{"formula": "orthorhombic Mg2Ag2Al", "sg": "Immm, #71", "xc": "r2SCAN meta-GGA", "average atomic basin volume of magnesium from Bader analysis [Å^3]": 7.1, "average atomic basin volume of silver from Bader analysis [Å^3]": 32.0, "average atomic basin volume of aluminum from Bader analysis [Å^3]": 17.4}
{"formula": "rhombohedral FeNi3", "sg": "R-3m, #166", "xc": "r2SCAN meta-GGA", "average atomic basin volume of iron from Bader analysis [Å^3]": 10.6, "average atomic basin volume of nickel from Bader analysis [Å^3]": 10.9}
{"formula": "orthorhombic BaFe3(PO4)3", "sg": "Imma, #74", "xc": "r2SCAN+U", "average atomic basin volume of barium from Bader analysis [Å^3]": 24.5, "average atomic basin volume of iron from Bader analysis [Å^3]": 9.0, "average atomic basin volume of phosphorus from Bader analysis [Å^3]": 2.8, "average atomic basin volume of oxygen from Bader analysis [Å^3]": 14.5}
{"formula": "tetragonal NaPuMo2O8", "sg": "I-4, #82", "xc": "r2SCAN+U", "average atomic basin volume of sodium from Bader analysis [Å^3]": 8.3, "average atomic basin volume of plutonium from Bader analysis [Å^3]": 17.4, "average atomic basin volume of molybdenum from Bader analysis [Å^3]": 9.7, "average atomic basin volume of oxygen from Bader analysis [Å^3]": 14.3}
{"formula": "orthorhombic LiSbO3", "sg": "Pnna, #52", "xc": "r2SCAN meta-GGA", "average atomic basin volume of lithium from Bader analysis [Å^3]": 3.1, "average atomic basin volume of antimony from Bader analysis [Å^3]": 9.0, "average atomic basin volume of oxygen from Bader analysis [Å^3]": 14.0}
{"formula": "orthorhombic PdAu3In", "sg": "Cmcm, #63", "xc": "r2SCAN meta-GGA", "average atomic basin volume of palladium from Bader analysis [Å^3]": 16.9, "average atomic basin volume of gold from Bader analysis [Å^3]": 18.6, "average atomic basin volume of indium from Bader analysis [Å^3]": 15.1}
{"formula": "ScCo4Ga8", "sg": "I4/mmm", "xc": "r2SCAN meta-GGA", "average atomic basin volume of scandium from Bader analysis [Å^3]": 11.4, "average atomic basin volume of cobalt from Bader analysis [Å^3]": 12.8, "average atomic basin volume of gallium from Bader analysis [Å^3]": 14.4}
{"formula": "tetragonal La2Ni4Ga3Sn", "sg": "P-4m2, #115", "xc": "r2SCAN meta-GGA", "average atomic basin volume of lanthanum from Bader analysis [Å^3]": 21.4, "average atomic basin volume of nickel from Bader analysis [Å^3]": 16.4, "average atomic basin volume of gallium from Bader analysis [Å^3]": 17.0, "average atomic basin volume of tin from Bader analysis [Å^3]": 21.5}
{"formula": "hexagonal Y3Mg3Rh2Cu", "sg": "P-62m, #189", "xc": "r2SCAN meta-GGA", "average atomic basin volume of yttrium from Bader analysis [Å^3]": 16.9, "average atomic basin volume of magnesium from Bader analysis [Å^3]": 8.0, "average atomic basin volume of rhodium from Bader analysis [Å^3]": 36.9, "average atomic basin volume of copper from Bader analysis [Å^3]": 37.8}
{"formula": "monoclinic Y2BiH3", "sg": "C2/m, #12", "xc": "r2SCAN meta-GGA", "average atomic basin volume of yttrium from Bader analysis [Å^3]": 15.5, "average atomic basin volume of bismuth from Bader analysis [Å^3]": 39.2, "average atomic basin volume of hydrogen from Bader analysis [Å^3]": 8.8}
{"formula": "triclinic C12H15CuN3O5", "sg": "P-1, #2", "xc": "r2SCAN+rVV10", "average atomic basin volume of nitrogen from Bader analysis [Å^3]": 17.8, "average atomic basin volume of hydrogen from Bader analysis [Å^3]": 5.8, "average atomic basin volume of copper from Bader analysis [Å^3]": 9.1, "average atomic basin volume of carbon from Bader analysis [Å^3]": 9.2, "average atomic basin volume of oxygen from Bader analysis [Å^3]": 15.8}
{"formula": "trigonal Nb10Si6B", "sg": "P-31m, #162", "xc": "r2SCAN meta-GGA", "average atomic basin volume of niobium from Bader analysis [Å^3]": 14.4, "average atomic basin volume of silicon from Bader analysis [Å^3]": 17.7, "average atomic basin volume of boron from Bader analysis [Å^3]": 12.0}
{"formula": "RhTa3S6", "sg": "P6322", "xc": "r2SCAN meta-GGA", "average atomic basin volume of rhodium from Bader analysis [Å^3]": 14.4, "average atomic basin volume of tantalum from Bader analysis [Å^3]": 13.0, "average atomic basin volume of sulfur from Bader analysis [Å^3]": 20.0}
{"formula": "tetragonal CaMg3Ga4", "sg": "P4/mmm, #123", "xc": "r2SCAN meta-GGA", "average atomic basin volume of calcium from Bader analysis [Å^3]": 13.8, "average atomic basin volume of magnesium from Bader analysis [Å^3]": 7.0, "average atomic basin volume of gallium from Bader analysis [Å^3]": 31.0}
{"formula": "CsTlB2I8", "sg": "R-3", "xc": "r2SCAN+rVV10", "average atomic basin volume of cesium from Bader analysis [Å^3]": 38.9, "average atomic basin volume of thallium from Bader analysis [Å^3]": 34.3, "average atomic basin volume of boron from Bader analysis [Å^3]": 8.5, "average atomic basin volume of iodine from Bader analysis [Å^3]": 47.3}
{"formula": "CaLaPdZn", "sg": "F-43m", "xc": "r2SCAN meta-GGA", "average atomic basin volume of calcium from Bader analysis [Å^3]": 14.5, "average atomic basin volume of lanthanum from Bader analysis [Å^3]": 24.0, "average atomic basin volume of palladium from Bader analysis [Å^3]": 31.6, "average atomic basin volume of zinc from Bader analysis [Å^3]": 26.5}